Simulation summary

crystal	symmetry	method	remark	heat of formation [eV per atom]
BiAg5	R32, No. 155	PET-OMat-S (machine-learned potential)	-	0.06
SiGeO4	Cmmm	GGA-PBE	-	-2.04
GaAl2LuO6	Cm, No. 8	MACE-MPA-0+D3(BJ) (machine-learned potential)	-	-3.06
In4Al2As5P	P1, No. 1	MS2	doubtful: it includes the strain energy of another functional's geometry	-0.34